MACE-MPA-0 (machine-learned potential) run on As₂CCo₆ (space group #162), pressurized to 10 GPa finished: atomic volume = 11.1 Å³/atom
PET-MAD-S 1.6 (machine-learned potential) run on AlAsGa₂P₂ (space group #25) finished: atomic volume = 21.2 Å³/atom
HSE06+D3 run on Al₃In₃Se₂Te₄ (space group #8) finished: atomic volume = 32.4 Å³/atom
PET-OMat-S (machine-learned potential) run on Cu₈GeSn (space group #89), ε_[110] = -0.5%, uniaxial finished: atomic volume = 14.5 Å³/atom